When a sheet of TaSnSe4 [P2/m] (4 layers) is calculated with PBE+D3(BJ), the cleaving energy is 0.48 J/m2. We ran PBE0 on the (100) face of In3P2As [Imm2] (4.2 Å film) and found that its electron affinity χ is 2.99 eV. We ran PET-OMat-S (machine-learned potential) on GdCo2Ni3 [Cmmm] (remark: not the ground state) and found that its shear sound speed (polycrystalline) is 2.620 km/s and its Θ_D (elastic) is 363.6 K. We ran AM05 on Sn substituting for Al in Al [Fm-3m] (1 in 27) and found that its DOS near E_F (about ±0.4 eV) is 0.449 states/eV per atom. We ran r2SCAN+D3(BJ) on V substituting for W in NbWSSe3 [P3m1] (1 in 4) (remark: doubtful) and found that its DOS near E_F (about ±0.4 eV) is 0.466 states/eV per atom. We ran DFT-PBEsol on Sn3CGe2 [P3m1] (remark: doubtful) and found that its DOS near E_F (about ±0.4 eV) is 0.160 states/eV per atom. We ran DFT-HSE06 on the (110) face of Ti2AlKO6 [Amm2] (6.4 Å film) and found that its calculated minimum vertical band gap is 1.533 eV. We ran DFT (LDA) on the (101) face of beta-cuprous mercuric iodide [I-42m] (5.4 Å film) and found that its surface energy γ is 0.27 J/m2. We ran DFT-PBE on the (100) face of ordered Mg0.5Zn0.5Te [Pmn2_1] (4.5 Å film) and found that its E_vac − E_VBM is 5.82 eV. We ran DFT-PBE on the (001) face of Fe2Ru [Fmmm] (6.2 Å film) and found that its surface energy γ is 2.54 J/m2. We ran PET-MAD-S 1.6 (machine-learned potential) on gallium substituting for zinc (Ga_Zn) (next to 1 S and 3 Te) in Zn4Mg2S3Te3 [Cm] (1 in 12) and found that its ΔE_sub is 0.73 eV. When an atomically thin sheet of AgP2BiSe6 [R-3] (2 layers) is calculated with PBE+D3(BJ), the electron affinity χ is 4.07 eV. We ran MACE-MPA-0+D3(BJ) (machine-learned potential) on calcium magnesium silicide (CaMgSi) [F-43m] and found that its modulus of rigidity (Hill average) is 35.96 GPa, its Young's modulus (Voigt–Reuss–Hill average) is 89.06 GPa, its ΔE_mix vs. Fm-3m Mg2Si and Fm-3m Ca2Si is -60.47 meV/atom, its Hill-averaged Poisson ratio is 0.238, its longitudinal wave speed c_L in a polycrystal is 6.947 km/s and its shear sound speed (polycrystalline) is 4.071 km/s. When the (100) face of Zn2Mg5O7 [C2/m] (9.4 Å film) is calculated with DFT-PBEsol, the surface energy γ is 1.34 J/m2. When the (11-20) face of ordered InP0.5As0.5 [R3m] (8.6 Å film) is calculated with DFT-PBE, the avg. NN distance r_NN is 2.584 angstrom, the slab thickness d between the centres of the outermost atoms is 7.169 angstrom and the separation of the closest pair of atoms is 2.550 angstrom. We ran DFT-PBE on In substituting for Cd (site 2 of 2) in MgCd3S4 [Amm2] (16.7% In) and found that its lattice parameter along the a axis is 4.184 angstrom, its lattice parameter b is 8.370 angstrom, its c-axis length is 11.82 angstrom, its doped-site bond distance d_avg, averaged over the 4 nearest neighbours is 2.603 angstrom and its lattice volume change on a per-atom basis is 2.281 %.